Calculated properties

With RPBE//rev-vdW-DF2, we obtain for decomposition of adsorbed Al(CH3)F2 to adsorbed AlF2 and adsorbed CH3 on the Mo(110) surface (remark: no saddle, as the path falls straight to the products) a peak energy of the proposed reaction pathway with respect to the adsorbed reactant of 0.29 eV and a barrier along the proposed path, relative to the gas-phase reactant of -0.79 eV.